Calculated properties

crystal	space group	method	mean atomic volume [Å3/atom]
Y2Fe5Co12	R-3m	DFT (r2SCAN)	12.9
orthorhombic AgGe₂SiP₄	Fmm2	DFT (r2SCAN)	20.3